r²SCAN predicts that La3AgZn8 in R3m has a Bader volume averaged over La sites of 22.7 Å^3, a Bader volume averaged over Ag sites of 22.8 Å^3 and a Bader volume averaged over Zn sites of 18.4 Å^3.
r²SCAN gives Sc4Ni2RhIn in R-3m a Bader volume averaged over Sc sites of 11.2 Å^3, a Bader volume averaged over Ni sites of 21.2 Å^3, a Bader volume averaged over Rh sites of 26.5 Å^3 and a Bader volume averaged over In sites of 27.2 Å^3.
r²SCAN predicts that monoclinic Y6As5F in C2/m has a Bader volume averaged over Y sites of 16.2 Å^3, a Bader volume averaged over As sites of 33.7 Å^3 and a Bader volume averaged over F sites of 18.2 Å^3.
r2SCAN+rVV10 predicts that monoclinic Y6Ge2BiTe3 in C2/m has a Bader volume averaged over Y sites of 16.8 Å^3, a Bader volume averaged over Ge sites of 36.5 Å^3, a Bader volume averaged over Bi sites of 41.7 Å^3 and a Bader volume averaged over Te sites of 41.5 Å^3.
r²SCAN predicts that tetragonal Ni-In-Sn compound Ni4InSn6 in I-42m has a Bader volume averaged over Ni sites of 14.1 Å^3, a Bader volume averaged over In sites of 22.6 Å^3 and a Bader volume averaged over Sn sites of 22.6 Å^3.
r²SCAN predicts that cubic Fe-Pt-Al compound FePtAl2 in Fm-3m has a Bader volume averaged over Fe sites of 15.2 Å^3, a Bader volume averaged over Pt sites of 27.1 Å^3 and a Bader volume averaged over Al sites of 5.3 Å^3.
r2SCAN+U predicts that triclinic FeLi2TeO6 in P1 has a Bader volume averaged over Li sites of 2.9 Å^3, a Bader volume averaged over Fe sites of 7.1 Å^3, a Bader volume averaged over Te sites of 8.5 Å^3 and a Bader volume averaged over O sites of 12.7 Å^3.
r²SCAN gives Ca3InSn3 in C2/m a Bader volume averaged over Ca sites of 16.2 Å^3, a Bader volume averaged over In sites of 30.9 Å^3 and a Bader volume averaged over Sn sites of 42.0 Å^3.